Simulation summary

At the transition-state theory on optB88-vdW//r2SCAN+rVV10 level, the reaction [C2H5O]* + HfCl4 → Cl* + [C2H5O]HfCl3 at a full inhibitor layer of ethanol (bound by EtOH + OH* → C2H5O* + H2O; 3.4 per nm²) on amorphous MoO3 with 4.1 OH per nm² (a model of molybdenum's native oxide) (1.46 nm² cell, gas at 10 Pa) (remark: not checked against measurements; from a constrained structure, not a true saddle; one patch of a glass that a learned potential made; with estimated vibrations) shows an Arrhenius activation energy for reaction from the adsorbed state (250 °C) of 1.09 eV, a log10(k/s⁻¹) from the adsorbed state at 250 °C of 2.6, a log10 of the rate constant of the reverse reaction in s⁻¹ at 250 °C of 9.2 and a log10 γ (γ = reaction probability per collision) at 250 °C of -0.1.
According to optB88-vdW//r2SCAN+rVV10, the reaction Ru(acac)3 → C15H20O6Ru* + H* (by C-H scission; Ru(acac)3 = tris(acetylacetonato)ruthenium) at a full inhibitor layer of butanethiol (bound by BuSH → C4H9S* + ½ H2; 5.7 per nm²), less one molecule per cell, on clean Ru(0001) (1.57 nm² cell) (remark: not checked against measurements) has a ΔE‡ relative to the separated reactants of 0.52 eV, a barrier height measured from the adsorbed state of 1.86 eV and a change in transition-state energy due to the inhibitor (inhibited − uninhibited, most favorable site on each) of 3.24 eV.
According to transition-state theory on rev-vdW-DF2//r2SCAN+rVV10, the reaction HfCl4 → HfCl4 (which only trades Cl with the surface, and is left with no bond to it) on Cu(100) bearing 0.5 ML of fourfold-hollow Cl in a centred (2×2) arrangement (1.01 nm² cell, gas at 10 Pa) (remark: this method missed its lab check on sticking probabilities) has an Arrhenius activation energy for reaction from the adsorbed state (250 °C) of 1.10 eV, a log10(k/s⁻¹) from the adsorbed state at 250 °C of 0.8 and a log10 of forward reaction events per site per second at 250 °C, disregarding the reverse reaction of -8.7.
According to transition-state theory on rev-vdW-DF2//r2SCAN+rVV10, the reaction [C2H2N3]* + Mo(CO)6 → [C2H2N3]Mo(CO)5* + CO at a full inhibitor layer of 1,2,4-triazole (bound by triazole → C2H2N3* + ½ H2; 5.6 per nm²), less one molecule per cell, on TiN(100) (clean surface) (1.78 nm² cell, gas at 10 Pa) (remark: not checked against measurements; from a constrained structure, not a true saddle; with estimated vibrations) has an Arrhenius activation energy for reaction from the adsorbed state (250 °C) of 1.33 eV, a log10(k/s⁻¹) from the adsorbed state at 250 °C of -2.2, a log10 of the rate constant of the reverse reaction in s⁻¹ at 250 °C of 5.2 and a log10 γ (γ = reaction probability per collision) at 250 °C of -13.4.
According to transition-state theory on optB88-vdW//r2SCAN+rVV10, the reaction C5H7N2* + H2O → IMe + OH* at a full inhibitor layer of 1,3-dimethylimidazol-2-ylidene (bound by IMe → C5H7N2* + ½ H2; 3.4 per nm²) on clean W(110) (1.48 nm² cell, gas at 10 Pa) (remark: r2SCAN+rVV10 missed its lab check on layers' densities and losses; other bonds change too; the loss may only thin the layer) has a log10 of the net rate per site in s⁻¹ at 150 °C, ignoring competing reactions of -3.2, a log10 of the net rate per site in s⁻¹ at 250 °C, ignoring competing reactions of -1.2, a log10 of the net rate per site in s⁻¹ at 350 °C, ignoring competing reactions of -0.5 and a log10 of the net rate per site in s⁻¹ at 450 °C, ignoring competing reactions of -0.2.
According to HSE06-D3(BJ)//r2SCAN+rVV10, dicobalt hexacarbonyl tert-butylacetylene adsorbed on a full inhibitor layer of (dimethylamino)trimethylsilane (bound by SiMe3(NMe2) + H* → SiC3H9* + C2H7N; 0.7 per nm²) on methylated amorphous SiO$_{2}$ with 2.8 × 10¹⁴ Si-CH$_{3}$/cm² and 1.4 × 10¹⁴ OH/cm² (SiOCH model) (1.45 nm² cell) (remark: not checked against measurements; one patch of a glass that a learned potential made; the slab may have a lower form) has a molecular adsorption energy (negative if bound) of -0.84 eV.
At the rev-vdW-DF2//r2SCAN+rVV10 level, the reaction Ge-H* + Si2H6 → Ge-SiH3* + SiH4 on H-passivated Ge(100)-2×1 with each dimer atom bonded to one H (1.28 nm² cell) (remark: r2SCAN+rVV10 missed its lab check on barriers; other bonds change too) shows a barrier height measured from the adsorbed state of 1.79 eV and a ΔE‡ relative to the separated reactants of 1.44 eV.
At the transition-state theory on optB88-vdW//r2SCAN+rVV10 level, the reaction O-H* + MoCl5 → O-MoCl4* + HCl at a full inhibitor layer of phenylphosphonic acid (bound by PhPO3H2 + OH* → PC6H6O3* + H2O; 3.6 per nm²), less one molecule per cell, on amorphous Al$_{2}$O$_{3}$ with 7.2 OH per 100 Å² of surface (1.11 nm² cell, gas at 10 Pa) (remark: not checked against measurements; one patch of a glass that a learned potential made; the slab has a lower form; with estimated vibrations) shows a log10 of the net rate per site in s⁻¹ at 250 °C, ignoring competing reactions of -2.4, a log10 of the net rate per site in s⁻¹ at 400 °C, ignoring competing reactions of -2.4 and a log10 of the net rate per site in s⁻¹ at 550 °C, ignoring competing reactions of -2.4.
According to optB88-vdW//r2SCAN+rVV10, a full inhibitor layer of (dimethylamino)dimethyl(octyl)silane (bound by SiMe2(nOct)(NMe2) + H* → SiC10H23* + C2H7N) on amorphous HfO$_{2}$ with 6.7 OH per 100 Å² of surface (1.19 nm² cell, 2.5 molecules per nm²) (remark: r2SCAN+rVV10 missed its lab check on layers' densities and losses; one patch of a glass that a learned potential made; sensitive to the site; this layer may not form) has an average reaction energy per molecule of -1.41 eV.
According to transition-state theory on rev-vdW-DF2//r2SCAN+rVV10, tetrakis(dimethylamido)molybdenum adsorbed on amorphous WO$_{3}$ with 4.1 OH/nm² (model of the native oxide on W) (1.46 nm² cell) (remark: not checked against measurements; one patch of a glass that a learned potential made) has an Arrhenius E$_{a}$ for molecular desorption at 250 °C of 1.65 eV, a log10 of the molecular desorption rate constant in s⁻¹ at 150 °C of 1.5, a log10 of the molecular desorption rate constant in s⁻¹ at 250 °C of 5.3, a log10 of the molecular desorption rate constant in s⁻¹ at 350 °C of 7.8 and a log10 of the molecular desorption rate constant in s⁻¹ at 450 °C of 9.6.
At the r2SCAN+rVV10 level, H2 adsorbed on a full inhibitor layer of ethanol (bound by EtOH → C2H5O* + H*; 5.1 per nm²) on bare C54-TiSi2(001) (1.57 nm² cell) (remark: the reference surface relaxed to a lower form; the slab has a lower form) shows a change in the surface-normal dipole moment per cell on adsorption, positive if its positive end is on the vacuum side of 0.00 e Å, a ΔΦ of 0.00 eV, a ΔZPE for adsorption of 0.02 eV and an entropy change on adsorption (harmonic approximation, 250 °C, 1 bar) of -39 J/(mol K).
At the r2SCAN+rVV10 level, the reaction N-H* + Hf(NMe2)4 → N-Hf(NMe2)3* + HNMe2 (Hf(NMe2)4 = tetrakis(dimethylamido)hafnium) at a full inhibitor layer of (dimethylamino)trimethylsilane (bound by SiMe3(NMe2) + H* → SiC3H9* + C2H7N; 2.5 per nm²) on a-Si$_{2}$N$_{2}$O (NH$_{2}$: 1.7 nm⁻², OH: 3.4 nm⁻², NH: 3.4 nm⁻²) (1.18 nm² cell) (remark: one patch of a glass that a learned potential made; the slab has a lower form) shows a q$_{B}$(reacting H, TS) from Bader charge analysis of 0.48 e and a q$_{B}$(reacting Hf, TS) from Bader charge analysis of 2.43 e.
According to rev-vdW-DF2//r2SCAN+rVV10, MoO2Cl2 adsorbed on a full inhibitor layer of bis(dimethylamino)dimethylsilane (bound by SiMe2(NMe2)2 → SiC4H12N* + C2H6N*; 1.3 per nm²), less one molecule per cell, on pristine cubic TaN(100), distorted (1.54 nm² cell) (remark: not checked against measurements; its electronic state is in doubt; the ideal slab's distortion is peculiar to this cell) has a molecular adsorption energy (negative if bound) of -5.96 eV.
At the optB88-vdW//r2SCAN+rVV10 level, the reaction Si-H* + MoOCl4 → Si-(MoOCl4·H)* on H/Si(110) (1 H on each first-layer Si) (1.25 nm² cell) (remark: r2SCAN+rVV10 missed its lab check on barriers; an electron probably moves on adsorption; the path was followed in a higher electronic state) shows a barrier height measured from the adsorbed state of 1.17 eV.
At the transition-state theory on optB88-vdW//r2SCAN+rVV10 level, the reaction Ru(cymene)(chd) → Ru(cymene)* + chd (Ru(cymene)(chd) = (1,3-cyclohexadiene)(p-cymene)ruthenium) on hydroxylated monoclinic ZrO$_{2}$($\bar{1}$11) with 4.5 bridging OH nm⁻² (1.33 nm² cell, gas at 10 Pa) (remark: r2SCAN+rVV10 missed its lab check on sticking probabilities; a higher saddle may lie on the way; a lower path may exist; an approximate top, which may be no true saddle; crowded by its periodic images; other bonds change too) shows a log10 of the net rate per site in s⁻¹ at 150 °C, ignoring competing reactions of -13.5, a log10 of the net rate per site in s⁻¹ at 250 °C, ignoring competing reactions of -11.0, a log10 of the net rate per site in s⁻¹ at 350 °C, ignoring competing reactions of -9.3 and a log10 of the net rate per site in s⁻¹ at 450 °C, ignoring competing reactions of -8.1.
At the transition-state theory on optB88-vdW//r2SCAN+rVV10 level, the reaction MoF5* + H2 → MoHF4* + HF on Cu2O(100) with 5.6 bridging OH per nm² (a model of copper's native oxide), carrying the product of O-H* + MoF6 → O-MoF5* + HF (1.43 nm² cell, gas at 10 Pa) (remark: not checked against measurements; other bonds change too; the precursor's own reaction is doubtful) shows an Arrhenius activation energy for desorption of the gaseous product at 250 °C of 0.73 eV and a common logarithm of k$_{des}$ in s⁻¹ for the volatile product at 250 °C of 8.5.